formula	case	functional	remark	highest harmonic vibrational frequency of H [cm⁻¹]	q_Bader(H) [e]
hydrogen substituting for oxygen (H_O) in amorphous InGaZnO4 generated with a cooling rate of 270 K/ps	q = -1, d(H–Ga) = 1.55 Å, d_min(H···O) = 2.79 Å	r2SCAN meta-GGA	a learned potential made the glass; this method's wavenumbers just missed their lab check	1926	-0.40